DFT results

At the MACE-MPA-0 (machine-learned potential) level, Ta<sub>4</sub>SbS<sub>7</sub> [P-6m2] (middle impurity pair) (remark: doubtful: it includes the strain energy of another functional's geometry) shows a defect pairing energy (negative when pairing is favourable) of 1.257 eV.
According to r2SCAN, Cd3Zn13Au2Se12Te6 [Cm] (middle pair) (remark: doubtful: the reference from which the result counts may be unsound) has a defect pairing energy (negative when pairing is favourable) of -0.238 eV.
At the PBEsol level, LaW<sub>8</sub>C<sub>9</sub> [R3m] (well-separated dopants) (remark: doubtful) shows a defect pairing energy (negative when pairing is favourable) of -0.772 eV.
According to MACE-MPA-0 (machine-learned potential), Ru<sub>2</sub>Co<sub>2</sub>Cu<sub>4</sub>Al<sub>7</sub>Cd [I4mm] (dopants close together) has a defect pairing energy (negative when pairing is favourable) of -1.011 eV.
At the PBEsol level, Pd<sub>7</sub>AuNi<sub>4</sub>Zn<sub>4</sub> [Amm2] (middle impurity pair) (remark: doubtful: the cells may differ in a second way, such as a distortion that only some of them made, so their differences needn't come from the stated change) shows a defect pairing energy (negative when pairing is favourable) of 0.005 eV.
At the r²SCAN+rVV10 level, CoPt<sub>3</sub>Ni<sub>2</sub>Al<sub>5</sub>Cd [P1] (well-separated dopants) (remark: not the ground state; doubtful: it includes the strain energy of another functional's geometry) shows a defect pairing energy (negative when pairing is favourable) of 0.051 eV.
According to mBEEF, Mg<sub>6</sub>La<sub>3</sub>Zn<sub>3</sub>AsP<sub>8</sub> [P-62m] (middle impurity pair) (remark: doubtful: it includes the strain energy of another functional's geometry) has a defect pairing energy (negative when pairing is favourable) of 0.012 eV.
At the TM level, Mg<sub>2</sub>Pb<sub>4</sub>Se<sub>5</sub>I [P2/m] (dopants close together) (remark: doubtful: it includes the strain energy of another functional's geometry) shows a defect pairing energy (negative when pairing is favourable) of -0.173 eV.